{"formula": "TiSi4TaC6", "sg": "P3m1", "case": "neutral V_C defect (site 6 of 6), 48-site supercell", "xc": "r²SCAN", "near-Fermi-level density of states (DOS, window half-width ≈ 0.4 eV) [states/eV per atom]": 0.164}